{"formula": "tetragonal Cu2LuSi2", "sg": "I4/mmm, No. 139", "xc": "GGA-PBE", "magnetization M [μ_B/atom]": 0.00}
{"formula": "trigonal Hf2N2Po", "sg": "P-3m1, No. 164", "xc": "GGA-PBEsol", "magnetization M [μ_B/atom]": 0.00}
{"formula": "Hf2Pd", "sg": "I4/mmm", "xc": "r2SCAN+rVV10", "magnetization M [μ_B/atom]": 0.00}
{"formula": "C14 CeOs2", "sg": "P63/mmc", "xc": "GGA-PBE", "magnetization M [μ_B/atom]": 0.00}
{"formula": "orthorhombic Cs2S2", "sg": "Immm, No. 71", "xc": "r2SCAN+rVV10", "magnetization M [μ_B/atom]": 0.00}
{"formula": "Ir2AlSi3", "sg": "Pn-3m", "xc": "r²SCAN", "magnetization M [μ_B/atom]": 0.00}
{"formula": "rhombohedral La2O5Th", "sg": "R-3m, No. 166", "xc": "r²SCAN", "magnetization M [μ_B/atom]": 0.00}
{"formula": "hexagonal BaLiPd", "sg": "P63/mmc, No. 194", "xc": "r²SCAN", "magnetization M [μ_B/atom]": 0.00}